Computed values

compound; system; method; remark; result
F-substituted β-Ga2O3 (C2/m, F on O sites, F/(F+O) = 5.56 at.%, 3.2×10²¹ cm⁻³); periodic neutral impurity centers of C_s symmetry, first shell of 3 Ga with 1 in tetrahedral coordination, pristine r2SCAN lattice vectors, non-SOC calculation; LAK on r²SCAN geometries; "not checked against measurements; another form is close in energy, and other methods may prefer it"; Fermi level above the conduction band edge 1.825 eV
3C-SiC crystal (F-43m) with 1.8×10²¹ arsenic atoms per cubic centimeter incorporated on 3.7% of its carbon sites; neutral dopants in a periodic supercell, undoped r2SCAN lattice parameters, without SOC; DFT (r2SCAN); not checked against measurements; Fermi level above the conduction band edge (undoped host with as many electrons in jellium) 0.712 eV
InGaZnO4 (R3m) with W on 11.1% of the Zn sites (1.4×10²¹ cm⁻³); crystal with Ga and Zn in separate layers, periodic array of neutral dopants, at the undoped r2SCAN lattice, site symmetry m, no spin-orbit coupling; DFT (r2SCAN); not checked against measurements; "Fermi level above the conduction band edge (undoped host with as many electrons in rigid bands) 1.875 eV; density of states at the Fermi level (undoped host with as many electrons in rigid bands) 3.1e+21 per eV per cm³"
4H-SiC (P63mc) with As on 2.78% of the C sites (1.3×10²¹ cm⁻³); periodic array of neutral dopants, site beside 4 Si (hexagonal), at the undoped r2SCAN lattice, site symmetry 3m, no spin-orbit coupling; HSE06 on r²SCAN geometries; "not checked against measurements; another form is close in energy, and other methods may prefer it"; "Fermi level above the conduction band edge (undoped host with as many electrons in rigid bands) 0.377 eV; density of states at the Fermi level (undoped host with as many electrons in rigid bands) 7.6e+21 per eV per cm³"
InAs:Sn (F-43m, N_Sn = 6.6×10²⁰ cm⁻³, 3.7% of In sites); neutral dopants in a periodic supercell, lattice constants fixed at the undoped r2SCAN+rVV10 values, without SOC; DFT (r2SCAN); "not checked against measurements; the band is ill-defined at some k-points; the Fermi level is uncertain; the sampled k-points may miss some valleys"; Fermi level above the conduction band edge 1.377 eV
Si3Ge (P-4m2) with a substitutional Sb concentration of 7.5×10²⁰/cm³ (2.08% of Si lattice sites); ordered alloy, periodic array of neutral dopants, site beside 2 Si and 2 Ge, at the undoped r2SCAN lattice, site symmetry mm2, no spin-orbit coupling; LAK on r²SCAN geometries; "not checked against measurements; another form is close in energy, and other methods may prefer it"; "Fermi level above the conduction band edge (undoped host with as many electrons in rigid bands) 0.365 eV; density of states at the Fermi level (undoped host with as many electrons in rigid bands) 4.4e+21 per eV per cm³"
ZnO (P63mc) with Nb on 6.25% of the Zn sites (2.6×10²¹ cm⁻³); periodic array of neutral dopants, at the undoped r2SCAN lattice, no spin-orbit coupling; HSE06 on r²SCAN geometries; not checked against measurements; Fermi level above the conduction band edge (undoped host with as many electrons in jellium) 1.854 eV
P63mc phase of ZnO incorporating 2.6×10²¹ La atoms per cm³ in place of 6.25% of its Zn atoms; neutral dopants in a periodic supercell, undoped r2SCAN lattice parameters, without SOC; TASK on r²SCAN geometries; not checked against measurements; Fermi level above the conduction band edge (undoped host with as many electrons in jellium) 1.741 eV
F-doped ZnO (P63mc, 1.39% of O sites substituted, 5.9×10²⁰ cm⁻³); neutral dopants in a periodic supercell, undoped r2SCAN lattice parameters, without SOC; LAK on r²SCAN geometries; not checked against measurements; "Fermi level above the conduction band edge (undoped host with as many electrons in rigid bands) 0.835 eV; density of states at the Fermi level (undoped host with as many electrons in rigid bands) 1.4e+21 per eV per cm³"
ZnO (P63mc) with Mo on 6.25% of the Zn sites (2.6×10²¹ cm⁻³); periodic array of neutral dopants, at the undoped r2SCAN lattice, no spin-orbit coupling; DFT (r2SCAN); not checked against measurements; "Fermi level above the conduction band edge (undoped host with as many electrons in rigid bands) 1.769 eV; density of states at the Fermi level (undoped host with as many electrons in rigid bands) 3.3e+21 per eV per cm³"
InGaZnO4 (R3m) with Ge on 11.1% of the In sites (1.4×10²¹ cm⁻³); crystal with Ga and Zn in separate layers, periodic array of neutral dopants, at the undoped r2SCAN lattice, no spin-orbit coupling; DFT (r2SCAN); not checked against measurements; "Fermi level above the conduction band edge (undoped host with as many electrons in rigid bands) 1.338 eV; density of states at the Fermi level (undoped host with as many electrons in rigid bands) 2.1e+21 per eV per cm³"
F-43m InAs with [Se_As] = 1.1×10²¹ cm⁻³ (6.25% of As sites); neutral dopants in a periodic supercell, lattice constants fixed at the undoped r2SCAN+rVV10 values, without SOC; TASK on r²SCAN geometries; not checked against measurements; "Fermi level above the conduction band edge (undoped host with as many electrons in rigid bands) 1.391 eV; density of states at the Fermi level (undoped host with as many electrons in rigid bands) 5.5e+21 per eV per cm³"